{"compound": "Hf0.5Zr0.5O2 + 6.25 at.% Ce (cation basis), orthorhombic Pbca, antipolar", "system": "lattice-matched to the polar phase's (111) plane under -3% biaxial strain, own minimum-energy orientation, cation disorder from a single Hf15Zr15Ce2O64 SQS", "method": "r2SCAN+rVV10", "effective coordination number of Ce": 6.7, "average bond length of Ce [angstrom]": 2.236, "effective coordination number of Hf": 6.8, "average bond length of Hf [angstrom]": 2.116, "effective coordination number of Zr": 6.8, "average bond length of Zr [angstrom]": 2.128}